First-principles data

Formula; Space group; Functional; Colour CIELAB (L*); Colour CIELAB (a*); Colour CIELAB (b*); Colour CIELAB (C*)
Ag4AuZn4; I4/mmm; r2SCAN; 89; -1; 6; 6
monoclinic GaSr2Br; P21/m; r²SCAN+rVV10; 70; 2; 4; 5
Mg2NiIn2; Ibam; r2SCAN; 83; 3; -3; 4
monoclinic AgBa3O; C2/m; r²SCAN+rVV10; 67; 13; 8; 15
hexagonal Zn4HfBa; P6/mmm; r2SCAN; 76; 0.00; 0.00; 0.00
orthorhombic AlIrV6; Amm2; r2SCAN; 81; 4; 2; 5
BaMgGa2; P21/m; r2SCAN; 77; 2; -3; 4
TaNb4V; P-3m1; r2SCAN; 80; 0.00; 2; 2
tetragonal PtMg2LaSi; I4mm; r2SCAN; 81; 4; 5; 6
tetragonal SnAu2Cu2; P4/mbm; r2SCAN; 87; 1; 6; 6
orthorhombic Ag4S2F; Cmcm; r2SCAN; 48; 1; -11; 11
HfRhSn; F-43m; r2SCAN; 74; -9; -4; 9
hexagonal PbPdLi; P63/mmc; r2SCAN; 83; 8; 7; 10
orthorhombic In2Mg5; Ibam; r2SCAN; 91; 0.00; -2; 2
tetragonal Al5CrSc; P4/mmm; r2SCAN; 82; 3; 7; 8
Mg5Zn2; C2/c; r2SCAN; 93; 0.00; 0.00; 0.00
tetragonal Rh4HoB4; P42/nmc; r2SCAN; 77; 3; -1; 3
cubic AuCa4; Pm-3m; r2SCAN; 87; -5; 11; 12
orthorhombic In2CuCa; Cmcm; r2SCAN; 82; -3; 0.00; 3
orthorhombic RuZr4N2; Cmcm; r2SCAN; 76; 1; 5; 5
orthorhombic Zn6PtNi; Fmmm; r2SCAN; 85; 0.00; 5; 5
hexagonal SnZn3Mg2; P63/mmc; r2SCAN; 87; 2; -2; 3
orthorhombic InZrIr2; Pmmm; r2SCAN; 76; 0.00; -2; 2
hexagonal In3Ti4; P6/mmm; r2SCAN; 78; -4; 8; 9
tetragonal Ga2AgPdSr; P4/nmm; r2SCAN; 88; -2; 12; 12
LaTe2; Pma2; r²SCAN+rVV10; 63; 4; -3; 5
MnCoAlSi; Pmmm; r2SCAN; 72; 0.00; 2; 2
orthorhombic In2YLa3; Pmc21; r2SCAN; 81; 0.00; 4; 4
tetragonal SnNi3La2Ge4; P-4m2; r2SCAN; 76; 1; 2; 3
monoclinic AuCu8Ni2; C2/m; r2SCAN; 84; 0.00; 5; 5
hexagonal Sn2IrHf6; P-62m; r2SCAN; 77; 0.00; 4; 4
BaCa2MgAu4; R-3m; r2SCAN; 81; 3; 8; 8